Simulation summary

formula; system; theory; remark; quadrupole coupling C_Q of ⁷¹Ga [MHz]
low-density a-InGaZnO4 (ρ = 5.53 g/cm³); "Ga atom (bonded to 4 O; 3.93 Å from the defect) at an O vacancy holding one H (charge -1; as H on metal; the missing O was bonded to 1 In, 1 Ga and 2 Zn; nearest metals Zn at 1.9 Å, Ga at 1.9 Å, In at 2.3 Å, Zn at 2.4 Å and Ga at 3.5 Å)"; HSE06 on r2SCAN geometries; "such values missed their lab check; a learned potential made the glass; it may ionize in a larger cell; metals trap two of the electrons, and in HSE06 such forms are almost never as stable as charge +1"; -14.4